Formula, Symmetry, Method, Result
Sc6Zr2C6NH, Fm-3m, DFT-PBEsol, D_calc 4.55 g cm⁻³; decomposition energy (negative if stable) 27 meV atom⁻¹; density of states at the Fermi level 0.26 per eV per atom
BaZr2N3, #164, DFT-r2SCAN, calculated energy band gap 0.00 eV